DFT results

LDA run on SnOsTaLi in F-43m finished: conduction-band effective mass = 0.40 m_e
r2SCAN run on InNaGeF₆ in P312 finished: conduction-band effective mass = 0.60 m_e
r2SCAN run on SnHfCd₂O₆ in R3 finished: conduction-band effective mass = 0.29 m_e
HLE17 run on CdAgPO4 in I-4 finished: conduction-band effective mass = 0.49 m_e
r2SCAN run on Ga₆NP₄As in R3 finished: conduction-band effective mass = 0.11 m_e
TASK run on CaKAs in P4/nmm finished: conduction-band effective mass = 0.95 m_e
r2SCAN run on Ca2CdZnSe4 in Amm2 finished: conduction-band effective mass = 0.22 m_e
LDA run on YLi₂SbTe₄ in P2/m (remark: doubtful) finished: conduction-band effective mass = 0.26 m_e
r2SCAN run on HfZn₂SiO₆ in R3 finished: conduction-band effective mass = 0.38 m_e
PBEsol+D3(BJ) run on MgGa2Se2STe in P1 finished: conduction-band effective mass = 0.18 m_e
LDA run on As₂Sb₂S₃Se₃ in R3m finished: conduction-band effective mass = 0.23 m_e
r2SCAN run on La2SH4 in R-3m (remark: doubtful) finished: conduction-band effective mass = 0.84 m_e
HSE06 run on Ga₂In₅Sb₇ in I-4m2 (remark: doubtful: the gap is so narrow that the bands may be inverted) finished: conduction-band effective mass = 0.02 m_e
r2SCAN run on MgLaAgP2 in P3m1 finished: conduction-band effective mass = 0.55 m_e
r2SCAN run on Tl₂SBr₃Cl₃ in Fmm2 finished: conduction-band effective mass = 0.46 m_e
r2SCAN run on magnesium silicon arsenide in Pna2₁ finished: conduction-band effective mass = 0.40 m_e
HSE06+D3(BJ) run on ZrSeS₄ in P2/m finished: conduction-band effective mass = 0.22 m_e
r2SCAN+SOC run on AgScS2 in P-4m2 finished: conduction-band effective mass = 1.49 m_e
r2SCAN run on Al₃In₄P₆Sb in Cm finished: conduction-band effective mass = 0.13 m_e
r2SCAN run on Bi₂OSe₂ in Cmc2₁ finished: conduction-band effective mass = 0.32 m_e
LDA run on defect zinc-blende Si₃P₄ (remark: doubtful: the gap is so narrow that the bands may be inverted) finished: conduction-band effective mass = 0.36 m_e
LDA run on ZnAgCl₃ in Cmc2₁ finished: conduction-band effective mass = 0.31 m_e
PBEsol+D3(BJ) run on CsH₂I in Pmmn finished: conduction-band effective mass = 0.72 m_e
r2SCAN run on AlInB₂N₄ in Pm finished: conduction-band effective mass = 0.37 m_e
optB86b-vdW run on AgLa₅S₈ in F-43m finished: conduction-band effective mass = 0.75 m_e
r2SCAN run on Zn₂Hg₂BeTe₅ in R3m finished: conduction-band effective mass = 0.07 m_e
HLE17 run on Sc₂NaRbS₄ in P-6m2 finished: conduction-band effective mass = 1.05 m_e
PBEsol run on Zn₄Be₂S₂TeSe₃ in C2 finished: conduction-band effective mass = 0.17 m_e
r2SCAN run on Pb₄MgSe₃S₂ in Immm finished: conduction-band effective mass = 0.21 m_e
r2SCAN+rVV10+SOC run on SnSr₂Ba₃S₆ in C2 (remark: doubtful) finished: conduction-band effective mass = 0.46 m_e
SCAN run on Y₂Cs₂S₃Te in P3m1 finished: conduction-band effective mass = 0.51 m_e
r2SCAN run on ZnLiCsSe₂ in I-4m2 finished: conduction-band effective mass = 0.23 m_e